First-principles data

Crystal & Space group & Case & Theory & Remark & Result \\
\hline
the gas-phase protolysis ZrF4 + HBr → ZrBrF3 + HF & - & - & ωB97M-V//ωB97X-D3(BJ) & - & κ$_{Eck}$ at 100 °C for the highest-lying TS 1; κ$_{Eck}$ at 200 °C for the highest-lying TS 1; κ$_{Eck}$ at 300 °C for the highest-lying TS 1; κ$_{Eck}$ at 400 °C for the highest-lying TS 1 \\
cristobalite-like GeSe2 & I-42d & Ni on Ge's site & DD-RSH-CAM & - & shortest Ni–Se bond length, q = +1 2.47 Å; off-center distance of the Ni dopant, charge state +1 0.72 Å; shortest Ni–Se bond length, q = -1 2.40 Å; off-center distance of the Ni dopant, charge state -1 0.47 Å; shortest Ni–Se bond length, q = -2 2.44 Å; off-center distance of the Ni dopant, charge state -2 0.16 Å \\
vapor-phase conversion of Pt(PF$_{3}$)$_{3}$ into Pt(C$_{2}$H$_{5}$)I(PF$_{3}$)$_{3}$ via CH$_{3}$CH$_{2}$I oxidative addition & - & - & transition-state theory with Eckart tunneling on ωB97M-V//ωB97X-D3(BJ) & this method missed its lab check on rates; may be far slower at low pressure; backside and radical paths weren't searched & log10 k$_{HPL}$ at 100 °C (k in cm³/molecule/s) -30.6; log10 k$_{HPL}$ at 200 °C (k in cm³/molecule/s) -27.4; log10 k$_{HPL}$ at 300 °C (k in cm³/molecule/s) -25.2; log10 k$_{HPL}$ at 400 °C (k in cm³/molecule/s) -23.7 \\
CH$_{3}$Br* on W(110) & - & - & RPBE//rev-vdW-DF2 & the same calculation in rev-vdW-DF2 missed its lab check & adsorption energy E$_{ads}$ (negative = bound) -0.18 eV; ΔE$_{form}$ with CH$_{4}$, HBr and H$_{2}$ gases as the energy reference 0.66 eV \\
wurtzite AlN & - & complex formed by an Y atom occupying an Al lattice site and a Zn atom occupying an Al lattice site, charge +1, spin 1, about C1 symmetry, nucleus: N with 3 Al at 1.86 to 1.90 Å and 1 Zn at 1.93 Å, 2.95 Å from the atom with the most spin & r2SCAN on HSE06 geometries & in a test radical the isotropic part was over 25% off the all-electron value & isotropic part of the nitrogen-14 hyperfine tensor 6.33 MHz; dipolar hyperfine coupling T of ¹⁴N (A∥ = A$_{iso}$ + 2T) 4.35 MHz \\
the gas-phase dissociation Ag(MeCp)⁺ → Ag + MeCp⁺ & - & - & ωB97M-V//ωB97X-D3(BJ) & not checked against measurements; a ground state's spin is unsure & 0 K dissociation energy 2.64 eV \\
the reaction RuCl4* → RuCl3* + Cl* on Ru(0001) precovered with 11.8 H per nm² & - & 1.02 nm² cell & harmonic transition-state theory on r2SCAN+rVV10//rev-vdW-DF2 & the same calculation in rev-vdW-DF2 missed its lab check on clean surfaces' barriers; may be too fast, as any rise to the separated fragments isn't counted; may be bound too weakly, as this method favours another spin & log10 of the rate constant of the forward reaction in s⁻¹ at 200 °C 8.7; log10 of the rate constant of the forward reaction in s⁻¹ at 300 °C 9.5; log10 of the rate constant of the forward reaction in s⁻¹ at 400 °C 10.0; common logarithm of the reaction probability per surface collision from the gas phase at 300 °C, layer blocking not included 0.0 \\
a-SiO$_{2}$ with OH:Si = 1:6 (Si$_{36}$O$_{75}$H$_{6}$ cell) & - & one Cl2 molecule & rev-vdW-DF2 on r2SCAN+rVV10 geometries & not checked against measurements; the glass is a bond-switching model; in some cells a lower path may be missing, or counted from a lower form of the glass & activation energy for permeation, from the gas phase to the top of the easiest path through the glass (median of 5 cells) 1.35 eV; median diffusion barrier over 5 cells (highest point on the lowest-barrier path through the glass, relative to the lowest-energy site) 1.90 eV \\
amorphous In-Ga-Zn oxide (In:Ga:Zn = 3:2:1) & - & O atom (bonded to 3 In and 1 Zn; 3.04 Å from the defect) at interstitial H (charge -1; as H on metal; nearest metals In at 1.8 Å, Ga at 2.5 Å, Zn at 2.7 Å, In at 3.0 Å and Ga at 3.1 Å) & LAK on r2SCAN geometries & such values missed their lab check; a learned potential made the glass; usually not the lowest form at this charge & nuclear quadrupole coupling constant C_Q of ¹⁷O 3.52 MHz \\
ZnO (wurtzite), Cd content 8.33% of cation sites & - & (0001) film at +3% biaxial strain, one quasi-random Zn44Cd4O48 cell, lowest unconstrained path found for polarization reversal in 48 formula units & r2SCAN+rVV10 & not checked against measurements & energy barrier for polarization reversal 48.0 meV per formula unit \\
gallium zinc oxide (amorphous, 5 Ga per 1 Zn) & - & Zn atom (bonded to 4 O; 2.71 Å from the defect) at an O vacancy holding two H (charge 0; as two H on metals; the missing O was bonded to 3 Ga; nearest metals Ga at 1.7 Å, Ga at 1.9 Å, Ga at 2.1 Å, Zn at 2.9 Å and Ga at 3.0 Å) & DFT-r2SCAN & such values missed their lab check; a learned potential made the glass & ⁶⁷Zn quadrupole coupling constant (C_Q) -14.4 MHz; asymmetry parameter η of the electric field gradient tensor 0.69 \\
hydroxylated MgO(111), with 13.1 bridging OH per nm² & - & surface O atom (bonded to H and 2 Mg, and to Mo of the adsorbate; donating 2 H bonds to O; 0.5 Å above the adsorbate-free surface's top heavy atom) beside intact adsorbed MoO2Cl2, coverage 1.09 per nm² & PBEsol ΔSCF on r2SCAN+rVV10 geometries & its lab check passed, but had no case like this; a bond of the surface opens & E$_{B}$(O 1s) (adsorbate-free surface E$_{vac}$ = 0, calibrated to one experimental line) 534.60 eV; O 1s CLS relative to the substrate component 2.24 eV \\
vapor-phase conversion of Ir(CH$_{2}$CHCH$_{2}$)(CO)$_{2}$ into IrH(CH$_{2}$CHCH$_{2}$)I(CO)$_{2}$ via HI oxidative addition & - & - & transition-state theory with Eckart tunneling on PW6B95-D3(BJ)//ωB97X-D3(BJ) & the same calculation in ωB97M-V missed its lab check on rates; overstated, as the saddle lies below the reactants; may be far slower at low pressure & log10 k$_{HPL}$ at 100 °C (k in cm³/molecule/s) -11.9; log10 k$_{HPL}$ at 200 °C (k in cm³/molecule/s) -12.3; log10 k$_{HPL}$ at 300 °C (k in cm³/molecule/s) -12.5; log10 k$_{HPL}$ at 400 °C (k in cm³/molecule/s) -12.7 \\
HCl* → Cl* + H* on Si-terminated tetragonal WSi$_{2}$(112) with 12.1 preadsorbed F atoms per nm² & - & 1.24 nm² cell & optB88-vdW//rev-vdW-DF2 & the same calculation in rev-vdW-DF2 missed its lab check on clean surfaces' barriers; the layer has a lower arrangement that the search missed; the surface itself rearranges; the layer rearranges into a higher form than its reference, and a lower one may exist; the search may have missed a lower arrangement of the layer; may include a further rebuilding of the surface; the saddle is mainly another motion than the bond's breaking & transition-state level on the energy profile, with the gas-phase reactant as zero 0.47 eV; E$_{TS}$(covered) − E$_{TS}$(clean), both relative to the gas phase 0.53 eV \\
Si(CH$_{2}$NH$_{2}$)(OH)$_{2}$-OSiH$_{3}$ cluster (modelling a low-k film or a silane monolayer) undergoing Si-O bond cleavage by HF$_{2}$⁻ in water & - & 3 further explicit waters, etchant at 1 mol/L, associative path & PBE0-D3(BJ)/SMD//B3LYP-D4 & this method missed its lab check & free energy of the pre-reaction complex with respect to the isolated reactants at 25 °C -24.5 kJ/mol; ΔG‡(TS1) vs. separated reactants (Si–F formation, 25 °C) 2.4 kJ/mol; G$_{rel}$ of the intermediate (adduct, 25 °C, separated reactants as reference) -17.6 kJ/mol; Gibbs energy at 25 °C of the second transition state, where the silicon–oxygen bond breaks, referenced to infinitely separated reactants 21.9 kJ/mol; ΔG(separated reactants → product complex) at 25 °C -9.9 kJ/mol \\
indium zinc oxide (amorphous, 1 In per 3 Zn) & - & O atom (bonded to 1 In and 3 Zn; 3.20 Å from the defect) at an O vacancy holding two H (charge 0; as two H on metals; the missing O was bonded to 1 In and 3 Zn; nearest metals In at 2.0 Å, Zn at 2.1 Å, Zn at 2.1 Å, Zn at 2.3 Å and In at 3.3 Å) & LAK on r2SCAN geometries & such values missed their lab check; a learned potential made the glass; the sign means little, as η is near 1 & nuclear quadrupole coupling constant C_Q of ¹⁷O -2.42 MHz \\
C$_{2}$H$_{4}$ on aminated m-HfO$_{2}$(001) (3.8 bridging NH$_{2}$ and 3.8 bridging OH per nm²) & - & coverage 0.95 per nm², intact & RPBE-D3//r2SCAN+rVV10 & not checked against measurements; the surface is metastable, as it has a lower form & adsorption energy (negative if bound) -0.36 eV \\
a-InGaZnO (In:Ga:Zn = 10:1:1) & - & In atom (bonded to 6 O at 2.07 to 2.46 Å) (the lower in coupling of 2 such), defect-free, quenched sample 7 & r2SCAN with semicore states & such values missed their lab check, which had only other elements; a learned potential made the glass & C_Q (e²qQ/h) of ¹¹⁵In -301 MHz \\
β-Ga2O3 & C2/m & vanadium (V, which isn't a vacancy) on Ga's site, charge +1, spin 1/2, on the Ga site with 6 O at a mean 2.00 Å, about Cs symmetry, nucleus: Ga with 4 O at 1.82 to 1.87 Å, 3.32 Å from the atom with the most spin, mean of 2 alike & DFT-HSE06 & the isotropic part lacks core polarization & gallium-69 hyperfine parameter along the principal axis of weakest coupling 42.5 MHz; intermediate-magnitude principal value of the ⁶⁹Ga hyperfine tensor 42.9 MHz; gallium-69 hyperfine parameter along the principal axis of strongest coupling 49.3 MHz \\
gas-phase ion-pair dissociation e⁻ + TaCl$_{4}$(NH$_{2}$) → TaCl$_{3}$(NH$_{2}$)⁺ + Cl⁻ + e⁻ & - & - & CCSD(T)//ωB97X-D3(BJ) & not checked against measurements & E$_{th}$ (thermochemical, 0 K) 7.12 eV \\
4H-SiC & P6$_{3}$mc, hexagonal & complex formed by a Sc atom occupying a Si lattice site and a vacancy on the C sublattice, 4H polytype, charge -2, spin 1/2, on the hexagonal site of C and the quasi-cubic site of Si, about Cs symmetry, nucleus: C with 4 Si at 1.85 to 1.90 Å, 3.58 Å from the atom with the most spin, mean of 2 alike & r2SCAN on HSE06 geometries & - & local spin population from Voronoi analysis 0.016 electrons \\
HfZrO$_{4}$ & Pc, monoclinic & complex formed by a Ta atom occupying a Hf lattice site and a vacancy on the Zr sublattice, polar orthorhombic phase, Hf and Zr in alternate (001) planes, charge -3 & DFT-r2SCAN & such values missed their lab check & initial-state O 1s core-level binding energy shift relative to the pristine crystal for an atom 1.2 Å from the defect center -0.21 eV; initial-state O 1s core-level binding energy shift relative to the pristine crystal for an atom 2.0 Å from the defect center -0.10 eV; initial-state O 1s core-level binding energy shift relative to the pristine crystal for an atom 2.3 Å from the defect center -1.17 eV; initial-state O 1s ΔBE referenced to the defect-free host (1 atom, distance to defect center 2.7 Å, algebraic minimum over 2 nonequivalent sites at that distance) -1.13 eV; initial-state O 1s core-level shift (CLS, binding-energy scale) from pristine bulk for one atom in the shell 2.7 Å from the defect center, higher in value of the shell's 2 site classes -0.25 eV; initial-state O 1s core-level binding energy shift relative to the pristine crystal for an atom 2.9 Å from the defect center -0.13 eV \\
interstitial H near the Si$_{3}$N$_{4}$/Si(111) interface & - & 0.6 Å into the amorphous Si3N4 from interface 1, bonded to 1 N at charge +1, bonded to 1 Si at charge -1 & DFT-HSE06 & one site in one model; this method missed its lab check; includes rebonding & mass-weighted structural difference between the equilibrium geometries in charge states +1 and -1 5.2 amu^½ Å \\
*CH$_{3}$CH$_{2}$I → *CH$_{2}$CH$_{2}$I + *H on CH$_{2}$CHCH$_{2}$*-precovered Rh(111), 3.0 CH$_{2}$CHCH$_{2}$* nm⁻² & - & 1.01 nm² cell & harmonic transition-state theory on r2SCAN+rVV10//rev-vdW-DF2 & the same calculation in rev-vdW-DF2 missed its lab check on clean surfaces' barriers; any barrier to entering the layer is left out; the slab's lower magnetic state isn't used & common logarithm of the reaction probability per surface collision from the gas phase at 300 °C, layer blocking not included -1.4 \\